Calculated properties

Cu (space group Fm-3m), substitutional zirconium atom (Zr<sub>Cu</sub>) by r2SCAN + defect scattering theory => residual resistivity per atomic percent in the dilute limit 12.4 μΩ cm per at.%